{"formula": "WMoPd4", "sg": "P4/mmm", "case": "(101) surface, 10.6 Å film", "xc": "r2SCAN-L", "remark": "doubtful: it includes the strain energy of another functional's geometry", "surface energy [J m⁻²]": 2.00}
{"formula": "La3RhSe2", "sg": "I4/mmm, No. 139", "case": "(110) slab, 12.1 Å film", "xc": "BEEF-vdW", "mean density of states in a window of roughly ±0.2 eV centred on EF [states/eV per atom]": 0.771}
{"formula": "Ge7Si2C3", "sg": "Cm", "case": "neutral Ge vacancy (site 1 of 7), 36-atom cell", "xc": "r²SCAN", "average outward displacement of the defect's nearest neighbors [Å]": -0.277, "largest displacement magnitude among host-lattice atoms [Å]": 0.414}
{"formula": "Ba2NiO4", "sg": "I4/mmm", "case": "neutral Ba interstitial, 35-atom cell, from the pure elements", "xc": "r²SCAN", "E_form [eV]": 0.21}
{"formula": "Ca2NiAgC", "sg": "P4/mmm, No. 123", "xc": "optPBE-vdW", "mean density of states in a window of roughly ±0.4 eV centred on EF [states/eV per atom]": 0.397}
{"formula": "AsTe", "sg": "C2/m", "xc": "SevenNet-0+D3(BJ) (machine-learned potential)", "atomic volume [Å3/atom]": 25.9}
{"formula": "SrAs", "sg": "P-6m2, No. 187", "case": "neutral Sr vacancy (V_Sr) (site 1 of 2), 32-atom cell", "xc": "PBEsol", "mean density of states in a window of roughly ±0.4 eV centred on EF [states/eV per atom]": 0.301}
{"formula": "Rh3In", "sg": "Pmmn, No. 59", "case": "(100) slab, 6.8 Å film", "xc": "PBEsol", "work function [eV]": 4.78}